{"compound": "trigonal InBNP", "space_group": "P3m1", "system": "-1.6% biaxial strain parallel to (0001)", "method": "PBE+D3", "E_strain [meV atom⁻¹]": 6.737, "mean in-plane normal stress in the tension-positive convention [GPa]": -4.997}
{"compound": "sphalerite zinc selenide", "system": "+1% biaxial strain parallel to (111)", "method": "Stillinger-Weber (force field)", "E_strain [meV atom⁻¹]": 1.608, "mean in-plane normal stress in the tension-positive convention [GPa]": 1.163}
{"compound": "monoclinic Pb7Bi4Se13", "space_group": "C2/m", "system": "under uniaxial strain of -1% in the [100] direction", "method": "GFN1-xTB (tight binding)", "E_strain [meV atom⁻¹]": 0.387, "uniaxial stress (tension positive) [GPa]": -0.464}
{"compound": "HfTiS2Se2", "system": "sheet, +1.6% uniaxial strain along a shortest lattice vector", "method": "PET-OMat-S (machine-learned potential)", "E_strain [meV atom⁻¹]": 1.857, "uniaxial membrane stress (negative in compression) [N/m]": 1.002}
{"compound": "GeSi5N8", "space_group": "I-4", "system": "-1% uniaxial strain along [110]", "method": "DFT-PBEsol", "E_strain [meV atom⁻¹]": 1.126, "uniaxial stress (tension positive) [GPa]": -3.582}
{"compound": "trigonal Cu3In2AlO6", "space_group": "P-3m1", "system": "+0.5% biaxial strain parallel to (10-10)", "method": "SevenNet-l3i5 (machine-learned potential)", "E_strain [meV atom⁻¹]": 0.551, "mean in-plane normal stress in the tension-positive convention [GPa]": 1.373}
{"compound": "Ba3HfTi2O9", "space_group": "Amm2", "system": "+1% uniaxial strain along [001]", "method": "DFT-PBE", "E_strain [meV atom⁻¹]": 0.555, "uniaxial stress (tension positive) [GPa]": 1.563}
{"compound": "monoclinic ordered Zn0.75Cd0.25S0.5Se0.25Te0.25", "space_group": "Cm", "system": "ε_biax = +1.5% in the (001) plane, all other strains zero", "method": "PET-OMAD-S (machine-learned potential)", "E_strain [meV atom⁻¹]": 4.326, "mean in-plane normal stress in the tension-positive convention [GPa]": 1.922}
{"compound": "orthorhombic MgZn2O3", "space_group": "Cmc21", "system": "-1.5% biaxial strain parallel to (001)", "method": "DFT-PBEsol", "E_strain [meV atom⁻¹]": 3.667, "mean in-plane normal stress in the tension-positive convention [GPa]": -3.173}
{"compound": "trigonal Cd6SeSTe4", "space_group": "P3", "system": "under uniaxial strain of -1.2% in the [1-100] direction", "method": "PET-OMAD-S (machine-learned potential)", "E_strain [meV atom⁻¹]": 0.529, "uniaxial stress (tension positive) [GPa]": -0.461}
{"compound": "monoclinic Ta3VO8", "space_group": "P2/m", "system": "+1% biaxial strain parallel to (001)", "method": "DFT-PBE", "remark": "doubtful", "E_strain [meV atom⁻¹]": 1.651}
{"compound": "Y3Pd4", "space_group": "R-3", "system": "+4.5% uniaxial strain along [0001]", "method": "MEAM (force field)", "E_strain [meV atom⁻¹]": 19.08, "uniaxial stress (tension positive) [GPa]": 6.394}
{"compound": "Ti2PbC MAX phase", "system": "+0.75% biaxial strain parallel to (0001)", "method": "PET-OMAD-S (machine-learned potential)", "E_strain [meV atom⁻¹]": 1.544, "mean in-plane normal stress in the tension-positive convention [GPa]": 2.155}
{"compound": "rock-salt titanium nitride", "space_group": "Fm-3m", "system": "ε_biax = -4.5% in the (001) plane, all other strains zero", "method": "GFN1-xTB (tight binding)", "E_strain [meV atom⁻¹]": 67.33, "mean in-plane normal stress in the tension-positive convention [GPa]": -30.97}
{"compound": "trigonal HfSSe", "space_group": "P3m1", "system": "under uniaxial strain of -1% in the [11-20] direction", "method": "PET-OMAD-S+D3(BJ) (machine-learned potential)", "E_strain [meV atom⁻¹]": 0.843, "uniaxial stress (tension positive) [GPa]": -1.207}
{"compound": "orthorhombic Sr3AlAs3", "space_group": "Cmce", "system": "under uniaxial strain of -4.5% in the [100] direction", "method": "PET-OMAD-S (machine-learned potential)", "E_strain [meV atom⁻¹]": 14.15, "uniaxial stress (tension positive) [GPa]": -3.800}
{"compound": "β-Si3N4", "space_group": "P63/m", "system": "+2.25% uniaxial strain along [0001], other dimensions held", "method": "non-SCC DFTB (tight binding)", "E_strain [meV atom⁻¹]": 9.957, "uniaxial stress (tension positive) [GPa]": 13.16}
{"compound": "rhombohedral Mg2BVO6", "space_group": "R3", "system": "under uniaxial strain of -4.5% in the [11-20] direction", "method": "PET-MAD-S 1.6 (machine-learned potential)", "E_strain [meV atom⁻¹]": 16.38, "uniaxial stress (tension positive) [GPa]": -12.39}
{"compound": "SiGe5N8", "space_group": "Pm", "system": "+1.6% biaxial strain in the (001) plane", "method": "PET-OMat-S (machine-learned potential)", "E_strain [meV atom⁻¹]": 6.657, "mean in-plane normal stress in the tension-positive convention [GPa]": 5.324}
{"compound": "trigonal ordered Hg0.5Zn0.5S", "space_group": "P3m1", "system": "-0.8% biaxial strain parallel to (0001)", "method": "PET-OMAD-S+D3(BJ) (machine-learned potential)", "E_strain [meV atom⁻¹]": 0.909, "mean in-plane normal stress in the tension-positive convention [GPa]": -0.853}
{"compound": "rhombohedral W6Cr7", "space_group": "R-3m", "system": "+1.5% biaxial strain parallel to (0001)", "method": "PET-OMat-S (machine-learned potential)", "E_strain [meV atom⁻¹]": 6.877, "mean in-plane normal stress in the tension-positive convention [GPa]": 5.242}
{"compound": "α-NaAlO2", "space_group": "R-3m", "system": "+1% uniaxial strain along [1-100], other dimensions held", "method": "DFT-PBEsol", "E_strain [meV atom⁻¹]": 0.956, "uniaxial stress (tension positive) [GPa]": 3.188}
{"compound": "L21 LaCu2In", "system": "under uniaxial strain of -1.5% in the [111] direction", "method": "PET-OMat-S (machine-learned potential)", "E_strain [meV atom⁻¹]": 0.724, "uniaxial stress (tension positive) [GPa]": -0.853}
{"compound": "Al2B3N5", "space_group": "Cm", "system": "-3% biaxial strain in the (001) plane", "method": "PET-OMat-S (machine-learned potential)", "E_strain [meV atom⁻¹]": 27.03, "mean in-plane normal stress in the tension-positive convention [GPa]": -17.26}